A sheet of SnS was studied in DFT-PBEsol, where its E_vac − E_VBM equals 4.41 eV. A sheet of InSe was studied in DFT-PBE, where its E_vac − E_VBM equals 5.80 eV. Within DFT-HSE06, a sheet of HfSSe (uniaxial ε = +0.8% along the shortest lattice translation) is found to have an E_vac − E_VBM of 6.28 eV. Within DFT-PBE, a sheet of ordered W0.5Mo0.5S2 is found to have an E_vac − E_VBM of 5.81 eV. A sheet of AgP2BiSe6 (in-plane strain: +3%, biaxial) was studied in DFT-PBE, where its E_vac − E_VBM equals 5.70 eV. A sheet of YSb3Te6 was studied in DFT-HSE06 (remark: doubtful), where its E_vac − E_VBM equals 5.58 eV. Within DFT-r2SCAN, a sheet of Al4Te2SeS (remark: doubtful) is found to have an E_vac − E_VBM of 5.22 eV. A sheet of SnBiSbS4 was studied in revPBE (remark: doubtful), where its E_vac − E_VBM equals 5.80 eV. A sheet of SnSb2Se2Te2 was studied in RPBE (remark: doubtful), where its E_vac − E_VBM equals 4.51 eV. A sheet of SnSe was studied in DFT (LDA), where its E_vac − E_VBM equals 4.76 eV. A sheet of MoSe2 was studied in DFT (LDA), where its E_vac − E_VBM equals 5.56 eV. Within HSEsol, a sheet of SnZnSSe (remark: doubtful) is found to have an E_vac − E_VBM of 5.17 eV. Within PBEsol+U, a sheet of CuF2 (in-plane strain: -1.2%, biaxial) is found to have an E_vac − E_VBM of 8.92 eV. A sheet of SnScSbTe4 was studied in revTPSS (remark: doubtful), where its E_vac − E_VBM equals 5.66 eV. Within DFT-PBE, a sheet of SnSSe is found to have an E_vac − E_VBM of 6.20 eV. A sheet of SnPt2SSe5 (in-plane uniaxial ε = +1%, ⊥ shortest lattice translation) was studied in DFT-PBEsol (remark: doubtful), where its E_vac − E_VBM equals 5.58 eV. A sheet of HgSbSeS2 was studied in PBE+D3(BJ), where its E_vac − E_VBM equals 5.84 eV. A sheet of ordered In0.75Ga0.25Te was studied in HSE06@PBE, where its E_vac − E_VBM equals 5.76 eV. A sheet of In3Al2GaSe4Te2 (uniaxial ε = +0.75% along the shortest lattice translation) was studied in PBE0@PBE, where its E_vac − E_VBM equals 6.42 eV. A sheet of WTe2 (+0.8% uniaxial strain in its plane, at right angles to a shortest lattice vector) was studied in PW91, where its E_vac − E_VBM equals 4.78 eV. A sheet of SnGeBi4Te8 was studied in optB88-vdW (remark: doubtful), where its E_vac − E_VBM equals 5.34 eV. Within DFT-r2SCAN, a sheet of SnAsSe3 (in-plane uniaxial ε = +1.2%, ⊥ shortest lattice translation) is found to have an E_vac − E_VBM of 5.26 eV. Within DFT-HSE06, a sheet of Hf2TiSnS8 (in-plane strain: +0.8%, biaxial) is found to have an E_vac − E_VBM of 6.92 eV. Within DFT-PBEsol, a sheet of CdSn3O4 (in-plane uniaxial ε = -2%, ⊥ shortest lattice translation) (remark: doubtful) is found to have an E_vac − E_VBM of 4.49 eV. A sheet of SnGeSb4Se4Te4 was studied in HSE06@PBE (remark: doubtful: the step to a band edge, which was taken from another method's bands, may not hold here), where its E_vac − E_VBM equals 4.79 eV. A sheet of HfZrSnSe6 was studied in DFT-PBE, where its E_vac − E_VBM equals 5.82 eV. A sheet of ordered PbS0.5Se0.5 was studied in HSE06@PBE (remark: doubtful), where its E_vac − E_VBM equals 4.49 eV. Within DFT-PBEsol, a sheet of BiSbS3 is found to have an E_vac − E_VBM of 5.86 eV. A sheet of PtS2 (in the PtSe2 lattice) was studied in WC, where its E_vac − E_VBM equals 6.23 eV. A sheet of BiSbSe3 was studied in DFT-PBE (remark: doubtful), where its E_vac − E_VBM equals 5.74 eV. A sheet of Sn4S5Se3 was studied in DFT-PBEsol (remark: doubtful), where its E_vac − E_VBM equals 6.10 eV. A sheet of Zr3S5Se was studied in DFT-PBEsol, where its E_vac − E_VBM equals 6.09 eV.